Calculated properties

fcc Rh(111) junction with an B areal density of 3.6 × 10¹⁸ m⁻² between the two Rh leads, listed from the bottom up, close-packed rows parallel, the two leads aligned | LAK + Landauer transport (remark: the same calculation in r2SCAN missed its lab check on sharp joins of pure metals; an idealized interface) | area-specific resistance: 0.132 fΩ m² | electron reflection coefficient R (mean): 22.6 % | Landauer conductance per unit area: 1.715 ×10¹⁵ S/m²
clean Ru(0001), reaction HfCp(NMe2)3 → C11H22HfN3* + H* (by C-H scission; HfCp(NMe2)3 = (cyclopentadienyl)tris(dimethylamido)hafnium) at a full inhibitor layer of benzenethiol (bound by PhSH → C6H5* + S* + ½ H2; 1.9 per nm²), 1.57 nm² cell, gas at 10 Pa | transition-state theory on optB88-vdW//r²SCAN+rVV10 (remark: not checked against measurements; a product has no bond to the surface, and might desorb; assumes that the H is carried off; the inhibitors move aside, over an unknown barrier; with estimated vibrations) | log10 of the net rate per site in s⁻¹ at 150 °C, ignoring competing reactions: -12.4 | log10 of the net rate per site in s⁻¹ at 250 °C, ignoring competing reactions: -11.4 | log10 of the net rate per site in s⁻¹ at 350 °C, ignoring competing reactions: -10.7
NbCl$_2$⁺ formation from gas-phase NbOCl$_2$ (e⁻ + NbOCl$_2$ → NbCl$_2$⁺ + O + 2e⁻) | ωB97M-V//ωB97X-D3(BJ) (remark: not checked against measurements) | thermochemical onset at 0 K: 15.24 eV
Sb in place of one Al atom 2.2 Å below the Al/Ir-terminated IrAl(110) surface | RPBE on rescaled rev-vdW-DF2 geometries (remark: the same calculation in rev-vdW-DF2 missed its lab check on pure metals) | E$_{subst}$ for Sb replacing Al, with μ(Sb) = E(SbH$_3$, gas) − (3/2)E(H$_2$, gas) and μ(Al) = E(solid Al) per atom: 1.99 eV | segregation energy E$_{seg}$ with respect to the same type of site at a depth of 4.4 Å (negative if this site is favoured): -0.72 eV